Calculated properties

Formula & Case & Theory & Remark & Result \\
\hline
OH-terminated α-cristobalite SiO2(101), 4.9 single SiOH/nm² & reaction O-Mg(C5H5)* + H2O → O-Mg(OH)* + CpH (co-reactant's ligand exchange; following O-H* + MgCp2 → O-Mg(C5H5)* + CpH; the grafted Mg is bonded to one O and one OH of the surface), 1.63 nm² cell & r²SCAN+rVV10 & this method missed its lab check on barriers & surface reaction barrier from the adsorbed reactant, E_act 0.69 eV; energy of the transition state above the separated reactants -0.37 eV; ΔE‡_rev (adsorbed products) 0.41 eV; energetic span δE, max(E_j − E_i) with state j after state i, desorption included 0.98 eV \\
Si0.5Ge0.5(100)-(2×1) surface, each dimer atom capped by one H & etch step (*Si)2GeF2 + HF(g) → (*Si)GeF3 + *SiH (HF breaking the Ge-Si back bond; once the site has reacted with 1 HF), at a site where one Ge atom starts bonded to F at 1.74, F at 1.76, Si at 2.39, Si at 2.39 Å, 1.22 nm² cell & RPBE//r²SCAN+rVV10 & r2SCAN+rVV10 missed its lab check on barriers; one random arrangement of the alloy & forward activation barrier starting from the adsorbed reactant 1.90 eV; ΔE_TS (relative to the separated reactants) 1.78 eV; reverse barrier 1.67 eV \\
Si(001)-2x1:H & reaction SiHCl(g) + H* → SiH2Cl* (insertion in a surface bond) at a surface Si atom, 2.36 nm² cell & ωB97M-V//r²SCAN+rVV10 & not checked against measurements & surface reaction barrier from the adsorbed reactant, E_act 0.31 eV; energy of the transition state above the separated reactants -0.41 eV; reverse barrier 1.83 eV \\